Computed values

r2SCAN+rVV10 on rescaled rev-vdW-DF2 geometries predicts that the NiAl(110) slab with one Ir atom substituted at the Ni site 2.1 Å below its Al/Ni-terminated surface (remark: the same calculation in rev-vdW-DF2 missed its lab check on pure metals) has a ΔE for host + Ir(s) → host with Ir replacing one Ni + Ni(s, ferromagnetic) of -0.55 eV and a ΔE_seg (this site minus the equivalent site at 4.2 Å depth) of -0.01 eV.

DFT-r2SCAN gives H_i in wurtzite aluminium nitride (spin-polarized, total moment 1 μB at charge state 0 and 0 μB at charge state -1) (remark: one charge is never the lowest (negative U)) a total mass-weighted distortion ΔQ (0/-1) of 1.48 amu^½ Å and a largest atom displacement on changing charge state, 0/-1 of 0.18 angstrom.

DFT-PBEsol predicts that antipolar orthorhombic Hf0.5Zr0.5O2 (Pbca) with 3.12 cat.% Al, 3.12 cat.% Y and charge-compensating oxygen vacancies (1.56% of O sites) (zero stress, one Hf15Zr15AlYO63 special quasirandom structure (SQS)) (remark: not checked against measurements) has a smallest of the three pseudocubic lattice parameters of 5.011 angstrom, an intermediate pseudocubic lattice parameter of 5.067 angstrom and a pseudocubic long-axis length of 5.225 angstrom.

ωB97M-V//ωB97X-D3(BJ) gives gaseous SeOF2 (name: difluorooxoselenium) a Se-centred 4p character of the orbital holding the additional electron in the structurally relaxed anion of 57 %, an O-centred 2p character of the orbital holding the additional electron in the structurally relaxed anion of 31 %, a F-centred 2p character of the orbital holding the additional electron in the structurally relaxed anion of 10 % and a root-mean-square radius of the excess electron's orbital at the optimized anion geometry of 1.5 angstrom.

ωB97M-V/SMD//B3LYP-D4 predicts that the first transition state in the aqueous cleavage of the Ge-Cl bond of Ge(OH)3-Cl by H3PO4 (3 further explicit waters, etchant at 1 mol/L, associative path; at this point: Ge-O forms) has a Wiberg bond order between the central Ge and the leaving Cl of 0.84, an IAO net charge q(Ge) of the central atom of 1.61 e, an IAO atomic charge on the departing Cl atom of -0.36 e and a bond order (Wiberg) of the nascent Ge–O bond of 0.10.

DFT-r2SCAN gives the (V_Si + C_Si) complex in quartz (silicon(IV) oxide) (space group P3221, No. 154) (charge -4, C1 symmetry, atom: the defect's C, with 3 O as neighbours) (remark: the structure may be metastable in r2SCAN) a highest local vibrational mode (LVM) frequency with only this atom allowed to move of 1467 cm⁻¹, a single-atom vibrational frequency along the axis of intermediate stiffness with all other atoms frozen of 1069 cm⁻¹ and a lowest principal Einstein frequency of the atom with the rest of the lattice held fixed of 632 cm⁻¹.

LAK on r2SCAN geometries predicts that an O atom (bonded to 2 In and 2 Zn; 2.57 Å from the defect) at an O vacancy holding one H (charge +1; as H on metal; the missing O was bonded to 1 In and 2 Zn; nearest metals Zn at 1.9 Å, In at 2.0 Å, Zn at 2.0 Å, In at 3.2 Å and Zn at 3.3 Å) in amorphous In-Zn-O with In:Zn = 1:2 (remark: such values missed their lab check; a learned potential made the glass) has a ¹⁷O C_Q of 2.05 MHz.

ωB97X-D3(BJ) gives gaseous GeH(OMe)3 (name: trimethoxygermane) a zero-point energy EZP of 3.685 eV.

DFT-HSE06 predicts that an O vacancy near the interface of amorphous ZrO2 on amorphous Al2O3 (3.1 Å into the amorphous ZrO2 from interface 2, at a site bonded to 2 Zr, Fermi level at the VBM of amorphous ZrO2, against O2 molecules) (remark: one site in one model; not converged with the cell's size; not checked against measurements) has an E_f (q = 0) of 6.64 eV.

LAK on r2SCAN geometries predicts that an O atom (bonded to 2 In, 1 Ga and 1 Zn; 3.82 Å from the defect) at interstitial H (charge -1; as a hydroxyl; nearest metals Zn at 2.6 Å, In at 2.7 Å, In at 2.7 Å, Zn at 2.9 Å and In at 2.9 Å) in amorphous In-Ga-Zn oxide (In:Ga:Zn = 2:1:2) (remark: such values missed their lab check; a learned potential made the glass; it may ionize in a larger cell; metals trap two of the electrons, and in HSE06 such forms are almost never as stable as charge +1) has a ¹⁷O C_Q of -1.55 MHz.

r2SCAN+rVV10 predicts that indium-doped wurtzite AlN (16.7% of cation sites) ((0001) thin film, in-plane biaxial strain +3%, one Al40In8N48 quasirandom supercell, homogeneous ferroelectric switching along the path through the planar h-BN-like configuration) has a mean anion displacement relative to the cations of 1.107 angstrom and an effective charge per anion over the polarization reversal path of -3.05 e.

LC-ωPBE-D3(BJ)/SMD//B3LYP-D4 predicts that the aqueous cleavage of the Si-Ge bond of Si(SiH3)2(OH)-GeH3 (a cluster model of SiGe) by OH⁻ (3 further explicit waters, etchant at 1 mol/L, direct path with no adduct) (remark: this method missed its lab check; ωB97M-V's barriers for Ge and SiGe are far above those from measured etch rates) has a ΔG‡ at 25 °C (maximum rise in G from the reactants or any prior minimum) of 61.3 kJ/mol and a log10 of the Eyring rate constant per bond (s⁻¹) at 25 °C and 1 M etchant of 2.1.

DFT-r2SCAN gives Sn on Si's site next to a vacancy of Si in diamond cubic Si (space group Fd-3m) (net spin 1 μB at charge +1 and 2 μB at charge 0) (remark: it has rearranged away from the named sites; the spin is unsure; depends on the cell's size) a total mass-weighted distortion ΔQ (+1/0) of 0.42 amu^½ Å and a largest atom displacement on changing charge state, +1/0 of 0.02 angstrom.

HISS gives O vacancy in the vicinity of the a-InGa3Zn2O8/a-HfO2 interface (0.2 Å into the amorphous HfO2 from interface 1, total charge +2, reaction: H in the O vacancy + H on a nearby anion → the vacancy + H2) (remark: one path at one site in one model; an end point may not be fully relaxed; the products have a lower arrangement; not checked against measurements) a back-reaction barrier, Eb,rev of 0.51 eV.

DFT (LDA) gives a (110) superlattice of perovskite SrTiO3 and SrHfO3 (1 and 1 cation planes in turn, stress-free, space group P21, pseudocubic axes a ≤ b, single domain at 0 K and fixed strain) (remark: the same calculation in r2SCAN+rVV10 missed its lab check; the cell is polar, so this may be a frozen ferroelectric's response; omits the quantum motion that keeps real SrTiO3 non-polar) a directionally averaged static relative permittivity εr of 38.6, a static εr normal to the layers of 50.7, a static κ along the a axis of 46.7, a static dielectric constant along b of 43.3 and an εc(0) of 26.0.

DFT-r2SCAN predicts that Ru_Al in tetragonal AlTiN2 (space group I41/amd, No. 141) (atomically ordered alloy) (remark: not checked against measurements) has an E_sol(Ru), μ_Ru = E_bulk(Ru), μ_Al = E_bulk(Al) of 3.11 eV.